Computed values

- ThRuTe [P4/nmm], (001) surface: r²SCAN+rVV10 work function 5.20 eV
- rock-salt LuS [Fm-3m], (100) surface: GGA-PBE work function 2.47 eV
- TlHf₃S₆ [No. 189], (0001) surface: r²SCAN work function 5.06 eV
- La2Hf5Be12 [R-3m], (0001) surface: r²SCAN work function 2.73 eV
- ZrVP [Pnma], (110) surface: r²SCAN work function 3.64 eV
- Li₂BaPt₂ [No. 139], (112) surface: r²SCAN work function 3.48 eV
- BaTh₂Si₆ [No. 191], (10-13) surface: r²SCAN+rVV10 work function 3.69 eV
- BaPtP [P-6m2], (11-20) surface: r²SCAN work function 2.95 eV